Simulation summary

At the r2SCAN+D3(BJ) level, MoReS2Te2 in Cm (under +1.2% shear between [001] and [010]) shows a N(E) within ~0.4 eV of EF of 0.235 states/eV per atom, a strain-induced change in total energy of 0.630 meV atom⁻¹ and a shear stress component of 0.782 GPa.

At the GGA-PBEsol level, UIr6Ge6 in P6/mmm (remark: not the ground state; doubtful) shows a N(E) within ~0.4 eV of EF of 0.713 states/eV per atom and a maximum local spin moment of 1.778 μB.

At the r²SCAN level, WMoSi4C6 in P3m1 shows a N(E) within ~0.4 eV of EF of 0.293 states/eV per atom.

At the GGA-PBEsol level, Ag9InSn2 in P-6m2 shows a N(E) within ~0.4 eV of EF of 0.303 states/eV per atom.

According to HSE, Co9AgCu2 in P-1 ((001) in-plane biaxial strain of -0.5%) has a N(E) within ~0.4 eV of EF of 0.299 states/eV per atom, a spin polarisation in the vicinity of the Fermi level of -28.76 %, a maximum local spin moment of 2.216 μB, a strain-induced change in total energy of 0.373 meV atom⁻¹ and an average in-plane normal stress (+ tensile, − compressive) of -0.923 GPa.

At the HISS level, WCo4NiSi9 in R3m shows a N(E) within ~0.4 eV of EF of 0.212 states/eV per atom.

According to OFR2, ordered Zr1.5Ti1.5CN2 in Pmm2 (under uniaxial strain of +2.4% in the [010] direction, other dimensions fixed) has a N(E) within ~0.4 eV of EF of 0.356 states/eV per atom.

At the r2SCAN+D3(BJ) level, Sn4S4SeTe3 in P3m1 (+1% biaxial strain in the (0001) plane) shows a N(E) within ~0.4 eV of EF of 0.220 states/eV per atom, a strain-induced change in total energy of 1.707 meV atom⁻¹ and an average in-plane normal stress (+ tensile, − compressive) of 1.049 GPa.